Computed values

| Compound | Space group | System | Functional | Remark | Result |
|---|---|---|---|---|---|
| MoTlOI4 | C2 | sheet, 2 layers | DFT (LDA) | not the ground state | largest local magnetic moment (spin contribution) 0.623 Bohr magnetons |
| (100)-oriented Ni2AuIn surface | I-4m2 | film 7.6 angstroms in thickness | DFT (r2SCAN) | - | electronic density of states near the Fermi level (within about 0.2 eV) 0.812 states/eV per atom |
| (100)-oriented SrIr2Si2 surface | P4/nmm | film 6.2 angstroms in thickness | SCAN+rVV10 | - | electron work function 3.89 eV |
| NbWGe4 | C2/m | (110) surface, 12.4 Å film | WC | - | electron work function 4.75 eV |